Compound  Space group  System  Method  Remark  Result
Co<sub>2</sub>LaLuSi<sub>2</sub>  Imma, No. 74  +2.4% strain along [100], no Poisson relaxation  DFT (PBEsol)  -  frequency of the lowest Γ-point optical mode (negative values denote imaginary frequencies) 90.25 cm^-1
NNi<sub>3</sub>Sn  Pm-3m, No. 221  -  MACE-MPA-0 (machine-learned potential)  without LO-TO splitting  highest Γ-point phonon frequency 412 cm^-1
CuPd<sub>2</sub>Zn  Fm-3m, No. 225  -  TPSS  -  calculated energy gap 0.00 eV
O<sub>8</sub>SnSr<sub>4</sub>Ti  C2/m, No. 12  -  HSE06 hybrid DFT  -  calculated energy gap 4.90 eV